Calculated properties

When Cu2AlSe3 (Cc) is calculated with r2SCAN, the electric field gradient Vzz at Al is -0.81 ×10²¹ V/m², the asymmetry parameter η of the Al EFG tensor is 0.84, the size of the Al NMR quadrupolar coupling CQ is 2.88 MHz and the highest ν_NQR(Al) is 0.781 MHz.
When ordered Hf₀.₂Zr₀.₈C (I4/mmm) is calculated with r2SCAN, the electric field gradient Vzz at Hf is -3.35 ×10²¹ V/m², the asymmetry parameter η of the Hf EFG tensor is 0.00, the size of the Hf NMR quadrupolar coupling CQ is 273 MHz and the highest ν_NQR(Hf) is 58.5 MHz.
We ran r2SCAN+rVV10 on Cs₂LiAlBr₆ (Fm-3m) and found that its electric field gradient Vzz at Cs is 0.00 ×10²¹ V/m², its electric field gradient Vzz at Li is 0.00 ×10²¹ V/m², its electric field gradient Vzz at Al is 0.00 ×10²¹ V/m², its electric field gradient Vzz at Br is 27.4 ×10²¹ V/m², its asymmetry parameter η of the Br EFG tensor is 0.00 and its size of the Br NMR quadrupolar coupling CQ is 204 MHz.
We ran r2SCAN on Li₃Mg₂OsO₆ (C2/m) and found that its electric field gradient Vzz at Mg is 0.36 ×10²¹ V/m², its asymmetry parameter η of the Mg EFG tensor is 0.24, its size of the Mg NMR quadrupolar coupling CQ is 1.71 MHz and its highest ν_NQR(Mg) is 0.507 MHz.
We ran r2SCAN+rVV10 on RbPtPaSe₃ (Cmcm) and found that its electric field gradient Vzz at Rb is 2.00 ×10²¹ V/m², its asymmetry parameter η of the Rb EFG tensor is 0.90, its size of the Rb NMR quadrupolar coupling CQ is 6.44 MHz and its highest ν_NQR(Rb) is 3.63 MHz.
When A-site-ordered perovskite CaCu₃Ru₄O₁₂ is calculated with r2SCAN, the electric field gradient Vzz at Ca is 0.00 ×10²¹ V/m², the electric field gradient Vzz at Cu is -6.51 ×10²¹ V/m², the asymmetry parameter η of the Cu EFG tensor is 0.34, the size of the Cu NMR quadrupolar coupling CQ is 34.6 MHz, the highest ν_NQR(Cu) is 17.7 MHz and the electric field gradient Vzz at Ru is 0.60 ×10²¹ V/m².
When SrCeGe₂O₇ (C2) is calculated with r2SCAN, the electric field gradient Vzz at Ge is 5.67 ×10²¹ V/m², the asymmetry parameter η of the Ge EFG tensor is 0.53, the size of the Ge NMR quadrupolar coupling CQ is 26.8 MHz and the highest ν_NQR(Ge) is 4.37 MHz.
When CsKHgS₂ (Cmme) is calculated with r2SCAN+rVV10, the electric field gradient Vzz at Cs is 3.32 ×10²¹ V/m², the asymmetry parameter η of the Cs EFG tensor is 0.37, the size of the Cs NMR quadrupolar coupling CQ is 0.275 MHz, the highest ν_NQR(Cs) is 0.058 MHz, the electric field gradient Vzz at K is 1.49 ×10²¹ V/m² and the asymmetry parameter η of the K EFG tensor is 0.05.
When ordered RaTe₀.₅Se₀.₅ (R-3m) is calculated with r2SCAN+rVV10, the electric field gradient Vzz at Ra is 0.65 ×10²¹ V/m², the asymmetry parameter η of the Ra EFG tensor is 0.00, the electric field gradient Vzz at Te is 2.55 ×10²¹ V/m², the asymmetry parameter η of the Te EFG tensor is 0.00, the electric field gradient Vzz at Se is -1.28 ×10²¹ V/m² and the asymmetry parameter η of the Se EFG tensor is 0.00.
When ordered RaTe₀.₂₅Se₀.₇₅ (Pmmm) is calculated with r2SCAN+rVV10, the electric field gradient Vzz at Te is -2.07 ×10²¹ V/m² and the asymmetry parameter η of the Te EFG tensor is 0.86.
We ran r2SCAN on SrTi(AsO₄)₂ (C2/m) and found that its electric field gradient Vzz at Sr is -7.70 ×10²¹ V/m², its asymmetry parameter η of the Sr EFG tensor is 0.49, its size of the Sr NMR quadrupolar coupling CQ is 56.8 MHz, its highest ν_NQR(Sr) is 9.28 MHz, its electric field gradient Vzz at Ti is -4.70 ×10²¹ V/m² and its asymmetry parameter η of the Ti EFG tensor is 0.14.
When Mg₃PdIn₂ (Cmmm) is calculated with r2SCAN, the electric field gradient Vzz at Pd is 1.98 ×10²¹ V/m², the asymmetry parameter η of the Pd EFG tensor is 0.27, the size of the Pd NMR quadrupolar coupling CQ is 31.6 MHz and the highest ν_NQR(Pd) is 9.35 MHz.
When ordered Hf₀.₅Zr₀.₅Co (P4/mmm) is calculated with r2SCAN, the electric field gradient Vzz at Hf is 0.95 ×10²¹ V/m², the asymmetry parameter η of the Hf EFG tensor is 0.00, the size of the Hf NMR quadrupolar coupling CQ is 77.4 MHz, the highest ν_NQR(Hf) is 16.6 MHz, the electric field gradient Vzz at Zr is -0.51 ×10²¹ V/m² and the asymmetry parameter η of the Zr EFG tensor is 0.00.
We ran r2SCAN on K₂UTeO₇ (P2₁/c) and found that its electric field gradient Vzz at U is 66.4 ×10²¹ V/m², its asymmetry parameter η of the U EFG tensor is 0.49, its electric field gradient Vzz at Te is -3.95 ×10²¹ V/m² and its asymmetry parameter η of the Te EFG tensor is 0.28.
We ran r2SCAN on Y₃Pt₄In₂ (C2/m) and found that its electric field gradient Vzz at In is 19.3 ×10²¹ V/m², its asymmetry parameter η of the In EFG tensor is 0.08, its size of the In NMR quadrupolar coupling CQ is 360 MHz and its highest ν_NQR(In) is 59.9 MHz.
We ran r2SCAN+rVV10 on Na₃ScBr₆ (P-31c) and found that its electric field gradient Vzz at Sc is -0.29 ×10²¹ V/m², its asymmetry parameter η of the Sc EFG tensor is 0.00, its size of the Sc NMR quadrupolar coupling CQ is 1.54 MHz, its highest ν_NQR(Sc) is 0.330 MHz, its electric field gradient Vzz at Br is 10.9 ×10²¹ V/m² and its asymmetry parameter η of the Br EFG tensor is 0.42.
We ran r2SCAN on Fe₂NiSi (I4/mmm) and found that its electric field gradient Vzz at Fe is 3.19 ×10²¹ V/m², its asymmetry parameter η of the Fe EFG tensor is 0.00, its electric field gradient Vzz at Ni is -4.70 ×10²¹ V/m², its asymmetry parameter η of the Ni EFG tensor is 0.00, its size of the Ni NMR quadrupolar coupling CQ is 18.4 MHz and its highest ν_NQR(Ni) is 9.20 MHz.
When MgBe₂As₂ (P-3m1) is calculated with r2SCAN, the electric field gradient Vzz at Mg is -0.104 ×10²¹ V/m², the asymmetry parameter η of the Mg EFG tensor is 0.00, the size of the Mg NMR quadrupolar coupling CQ is 0.500 MHz, the highest ν_NQR(Mg) is 0.150 MHz, the electric field gradient Vzz at Be is 0.064 ×10²¹ V/m² and the asymmetry parameter η of the Be EFG tensor is 0.00.
We ran r2SCAN+U on SrBiCoRuO6 (Pc) and found that its electric field gradient Vzz at Sr is -6.15 ×10²¹ V/m², its asymmetry parameter η of the Sr EFG tensor is 0.47, its size of the Sr NMR quadrupolar coupling CQ is 45.3 MHz, its highest ν_NQR(Sr) is 7.42 MHz, its electric field gradient Vzz at Bi is -38.6 ×10²¹ V/m² and its asymmetry parameter η of the Bi EFG tensor is 0.46.
When PaGeMoO6 (P-31c) is calculated with r2SCAN+U, the electric field gradient Vzz at Ge is 0.54 ×10²¹ V/m², the asymmetry parameter η of the Ge EFG tensor is 0.04, the size of the Ge NMR quadrupolar coupling CQ is 2.56 MHz, the highest ν_NQR(Ge) is 0.426 MHz, the electric field gradient Vzz at Mo is 0.82 ×10²¹ V/m² and the asymmetry parameter η of the Mo EFG tensor is 0.07.
When Y₄SnS₂ (Cmcm) is calculated with r2SCAN+rVV10, the electric field gradient Vzz at Sn is -12.7 ×10²¹ V/m², the asymmetry parameter η of the Sn EFG tensor is 0.50, the electric field gradient Vzz at S is 1.71 ×10²¹ V/m², the asymmetry parameter η of the S EFG tensor is 0.93, the size of the S NMR quadrupolar coupling CQ is 2.87 MHz and the highest ν_NQR(S) is 1.63 MHz.
We ran r2SCAN on Li₂PtTeO₆ (Pnn2) and found that its electric field gradient Vzz at Te is 4.42 ×10²¹ V/m² and its asymmetry parameter η of the Te EFG tensor is 0.40.
When Mg₂CuGe (P2₁/m) is calculated with r2SCAN, the electric field gradient Vzz at Cu is 2.66 ×10²¹ V/m², the asymmetry parameter η of the Cu EFG tensor is 0.31, the size of the Cu NMR quadrupolar coupling CQ is 14.1 MHz, the highest ν_NQR(Cu) is 7.17 MHz, the electric field gradient Vzz at Ge is 8.46 ×10²¹ V/m² and the asymmetry parameter η of the Ge EFG tensor is 0.73.
When NaNd₂OsO₆ (P2₁/c) is calculated with r2SCAN, the electric field gradient Vzz at Na is 0.57 ×10²¹ V/m², the asymmetry parameter η of the Na EFG tensor is 0.61, the size of the Na NMR quadrupolar coupling CQ is 1.44 MHz and the highest ν_NQR(Na) is 0.763 MHz.
When Fr₂TlBr₃ (C2/m) is calculated with r2SCAN+rVV10, the electric field gradient Vzz at Tl is 1.50 ×10²¹ V/m² and the asymmetry parameter η of the Tl EFG tensor is 0.56.
When Ti₂BiS (R3m) is calculated with r2SCAN, the electric field gradient Vzz at Bi is -26.2 ×10²¹ V/m², the asymmetry parameter η of the Bi EFG tensor is 0.00, the size of the Bi NMR quadrupolar coupling CQ is 267 MHz, the highest ν_NQR(Bi) is 44.6 MHz, the electric field gradient Vzz at S is -1.23 ×10²¹ V/m² and the asymmetry parameter η of the S EFG tensor is 0.00.
When Ti₄CoBi₂ (I4/mcm) is calculated with r2SCAN, the electric field gradient Vzz at Ti is 2.84 ×10²¹ V/m², the asymmetry parameter η of the Ti EFG tensor is 0.57, the size of the Ti NMR quadrupolar coupling CQ is 16.9 MHz, the highest ν_NQR(Ti) is 3.51 MHz, the electric field gradient Vzz at Co is 1.80 ×10²¹ V/m² and the asymmetry parameter η of the Co EFG tensor is 0.02.
We ran r2SCAN+rVV10 on ordered W₀.₇₅Mo₀.₂₅Te₂ (P-6m2) and found that its electric field gradient Vzz at Mo is -7.12 ×10²¹ V/m², its asymmetry parameter η of the Mo EFG tensor is 0.00, its size of the Mo NMR quadrupolar coupling CQ is 3.79 MHz and its highest ν_NQR(Mo) is 1.14 MHz.
When SrCa5P4 (C2/m) is calculated with r2SCAN+rVV10, the electric field gradient Vzz at Sr is 8.88 ×10²¹ V/m², the asymmetry parameter η of the Sr EFG tensor is 0.41, the size of the Sr NMR quadrupolar coupling CQ is 65.5 MHz and the highest ν_NQR(Sr) is 10.8 MHz.
We ran r2SCAN on Sr(AsF₃)(AsF₆)₂ (P2₁2₁2₁) and found that its electric field gradient Vzz at Sr is -1.40 ×10²¹ V/m², its asymmetry parameter η of the Sr EFG tensor is 0.75, its size of the Sr NMR quadrupolar coupling CQ is 10.3 MHz and its highest ν_NQR(Sr) is 1.64 MHz.
We ran r2SCAN on Y₄RuSn (C2/c) and found that its electric field gradient Vzz at Ru is -12.1 ×10²¹ V/m², its asymmetry parameter η of the Ru EFG tensor is 0.25, its size of the Ru NMR quadrupolar coupling CQ is 135 MHz, its highest ν_NQR(Ru) is 40.0 MHz, its electric field gradient Vzz at Sn is 14.2 ×10²¹ V/m² and its asymmetry parameter η of the Sn EFG tensor is 0.07.
When LaSc₄Te₆ (Cmcm) is calculated with r2SCAN+rVV10, the electric field gradient Vzz at La is 11.1 ×10²¹ V/m², the asymmetry parameter η of the La EFG tensor is 0.86, the size of the La NMR quadrupolar coupling CQ is 55.1 MHz and the highest ν_NQR(La) is 10.9 MHz.